formula; space group; system; functional; remark; result
MgCd3STe3; P3m1; (11-20) surface, 4.5 Å film; DFT-r2SCAN; -; E_surf 0.22 J/m^2
BaPb₄S₄Te; #44; -; DFT-r2SCAN; doubtful: the cell and its end members may not have kept one structure; ΔE_mix vs. Immm BaPb₄Te₅ and Immm BaPb₄S₅ 14.22 meV atom⁻¹
AsSc₄Te₄(0 1 0) surface; #12; 6.0-Å-thick slab; r²SCAN+SOC; -; vacuum work function 4.08 eV
AgAu₂Nb; -; (110)-oriented slab, ≈8 Å thick, Ag → Zn substitution at the outermost Ag sites; SOGGA; -; vacuum work function 4.54 eV
In2Al5GeSb6; P1; middle pair; PET-OMat-S+D3(BJ) (machine-learned potential); doubtful: the cells may differ in a second way, such as a distortion that only some of them made, so their differences needn't come from the stated change; pair interaction energy E_int (negative values indicate attraction) 0.296 eV
Nb2RhAl3; P63/mmc; (10-10) surface, 9.0 Å film; PET-OMat-S (machine-learned potential); -; E_surf 1.80 J/m^2
ordered Sn₀.₅Ge₀.₅S₀.₁₂₅Se₀.₈₇₅; #6; point defect V_Ge⁰ (site 3 of 3), 32-atom cell, μi = μi(pure element); DFT-HSE06; doubtful: it includes the strain energy of another functional's geometry; energy of formation 1.54 eV
As₅Sb₃Sc₁₀Se₂; #6; -; BEEF-vdW; doubtful: it includes the strain energy of another functional's geometry; ΔE_mix vs. I4/m Sc₅Sb₄Se and I4/m Sc₅As₄Se 24.09 meV atom⁻¹
Al₂PdPtZr₂; #187; point defect Au_Pd, 1/6 substitution; TM; -; D(E) averaged from about 0.4 eV below to about 0.4 eV above EF 0.641 states/eV per atom
AgIn₄(1 1 0) surface; #139; 9.3-Å-thick slab; DFT-PBEsol; doubtful; D(E) averaged from about 0.2 eV below to about 0.2 eV above EF 0.457 states/eV per atom
Al₃Ge₂MnY₃(101̄0) surface; #189; 6.0-Å-thick slab; DFT-r2SCAN; not the ground state; vacuum work function 3.13 eV
HfSSe₉Sn₄; -; point defect As_Se (site 2 of 9) in a sheet, 1/18 substitution; mBEEF; -; calculated HOMO-LUMO energy gap ΔEHL 0.000 eV
Pb₅S₆Sn(0 1 0) surface; #12; 12.5-Å-thick slab; vdW-DF3-opt1; -; electron affinity χ 3.51 eV
Rb2WClI4Br; I4mm; -; DFT-PBEsol; -; mean atomic volume 35.6 A^3/atom
CrPt₃; #139; point defect Co_Pt (site 1 of 2), 1/24 substitution; DFT-r2SCAN; -; "lattice constant a 3.878 angstrom; cell length c 7.834 angstrom; ⟨d⟩ from the doped site to its 12 NNs 2.714 angstrom; relative change in mean atomic volume -0.611 %"
CdGa₂O₆Sn; #15; -; DFT-PBEsol; -; lowest ω_opt(Γ) (< 0 if imaginary) 61.30 cm⁻¹
AsGa₆P₄Sb; #21; point defect As_P⁰ (site 2 of 2), 48-site supercell; DFT-HSE06; -; "avg. 1NN radial relaxation around the defect (+ outward, − inward) 0.066 angstrom; displacement d_max of the most displaced host atom 0.072 angstrom"
Al₃As₆GaIn₂; #157; point defect Hᵢ⁰, 36-atom cell, μi = μi(pure element); PET-OMat-S+D3(BJ) (machine-learned potential); -; energy of formation 1.21 eV
Co₆Ti₇; #166; point defect V_Ti⁰ (6-fold site), 52-site supercell; DFT-r2SCAN; -; D(E) averaged from about 0.4 eV below to about 0.4 eV above EF 1.039 states/eV per atom
Ti6RhCu; Fmmm; Ni substituting for Cu, 1 in 4; r²SCAN+rVV10; -; D(E) averaged from about 0.4 eV below to about 0.4 eV above EF 1.000 states/eV per atom
CGa₂Mo₂; #194; point defect Sn_Ga, 1/16 substitution; DFT (LDA); -; D(E) averaged from about 0.4 eV below to about 0.4 eV above EF 0.437 states/eV per atom
ordered SrCu₂As₀.₅Sb₁.₅; #115; point defect V_Cu⁰ (site 3 of 3), 30-atom cell, μi = μi(pure element); SevenNet-l3i5 (machine-learned potential); -; energy of formation 0.19 eV
Ga₃In₂N₆Sc; #8; point defect V_N⁰ (site 1 of 6), 36-site supercell; DFT-r2SCAN; -; "avg. 1NN radial relaxation around the defect (+ outward, − inward) -0.016 angstrom; displacement d_max of the most displaced host atom 0.255 angstrom"
Ir₇Rh₃(0 1 0) surface; #12; 7.6-Å-thick slab; DFT (LDA); -; vacuum work function 5.80 eV